Simulation summary

With TASK, we obtain for V_O defect in the interface region of a-Al2O3 on a-SiO2 (at a depth of 5.2 Å in amorphous Al2O3 from interface 1) (remark: one site in one model; a metastable level in HSE06; includes a wider rearrangement of the stack; the same calculation in HSE06 missed its lab check) a defect level (+1/0) above E_V of a-Al2O3 of 3.50 eV.